First-principles data

Q: What does DFT-r2SCAN give for Zr3Al2O (P4132)?
A: The average Zr Bader charge is 0.97 e, the average Al Bader charge is -0.72 e and the average O Bader charge is -1.48 e.

Task: estimate the DFT-r2SCAN result for CoMn5S8 (F-43m).
Answer: average Co Bader charge 0.90 e, average Mn Bader charge 1.31 e and average S Bader charge -0.93 e

Q: What does DFT-r2SCAN give for Hg₂AgCs₃F₉ (P-3m1)?
A: The average Cs Bader charge is 0.92 e, the average Ag Bader charge is 1.19 e, the average Hg Bader charge is 1.32 e and the average F Bader charge is -0.73 e.

Task: estimate the r2SCAN+rVV10 result for Ga2HfF6 (P-3m1).
Answer: average Ga Bader charge 0.86 e, average Hf Bader charge 2.93 e and average F Bader charge -0.77 e

Q: What does DFT-r2SCAN give for NaIO₃ (Pnma)?
A: The average Na Bader charge is 0.89 e, the average I Bader charge is 2.64 e and the average O Bader charge is -1.18 e.

Task: estimate the DFT-r2SCAN result for La3Pd4Zn2 (C2/m).
Answer: average La Bader charge 1.50 e, average Pd Bader charge -1.08 e and average Zn Bader charge -0.09 e

Q: What does r2SCAN+rVV10 give for CuLa₃Se₆ (P2₁/m)?
A: The average La Bader charge is 1.83 e, the average Cu Bader charge is 0.32 e and the average Se Bader charge is -0.97 e.

Q: What does DFT-r2SCAN give for AgK₄Rb₃F₈ (C2/m)?
A: The average Rb Bader charge is 0.88 e, the average K Bader charge is 0.87 e, the average Ag Bader charge is 0.73 e and the average F Bader charge is -0.86 e.

Task: estimate the DFT-r2SCAN result for AuCa₃ (P2₁/m).
Answer: average Ca Bader charge 0.89 e and average Au Bader charge -2.68 e

Q: What does r2SCAN+U give for Mo₂La₅O₁₂ (P1)?
A: The average La Bader charge is 2.16 e, the average Mo Bader charge is 2.45 e and the average O Bader charge is -1.31 e.

Q: What does DFT-r2SCAN give for ScRhZn11 (C2/m)?
A: The average Sc Bader charge is 1.57 e, the average Rh Bader charge is -0.97 e and the average Zn Bader charge is -0.05 e.

Task: estimate the DFT-r2SCAN result for In₄AgF₁₂ (I4/mmm).
Answer: average Ag Bader charge 0.71 e, average In Bader charge 2.14 e and average F Bader charge -0.77 e